According to HSE06@PBE, a sheet of WS2 (two layers, parallel, S over W) (remark: doubtful) has a VBM depth below vacuum of 5.49 eV.
At the PBE+D3(BJ) level, a sheet of MgI2 (two layers, turned 180°, I over I) shows a VBM depth below vacuum of 6.32 eV.